Calculations on the homogeneous gas-phase protolytic reaction between RuH2(PF3)4 and HCl producing RuHCl(PF3)4 and H2 with ωB97X-D3(BJ) yield a Ru–Cl internuclear separation for the new bond in the first-listed product of 2.41 Å, a Ru-Cl Mayer BO (bond formed, product 1) of 0.81, a Hirshfeld partial charge on the Ru atom of the first product of 0.01 e, a newly formed H–H bond length in the second product of 0.76 Å and a Mayer bond order of the new H-H bond in the second product of 1.00.